compound & symmetry & method & result \\
\hline
Ta4MnFe3 & P4/mmm, #123 & r²SCAN & ρλ product along the least favorable axis 20.8 ×10⁻¹⁶ Ω m²; current spin polarisation P 32 % \\
Sr2Cu6Ge2P3 & I4/mmm, #139 & r²SCAN & ρλ product along the least favorable axis 44.8 ×10⁻¹⁶ Ω m² \\
Ca4Th3UN8 & R-3m, #166 & r²SCAN & ρλ product along the least favorable axis 58.5 ×10⁻¹⁶ Ω m²; current spin polarisation P 18 % \\
Zr2Mo4Ga3C3 & C2/c, #15 & r²SCAN & ρλ product along the least favorable axis 39.4 ×10⁻¹⁶ Ω m² \\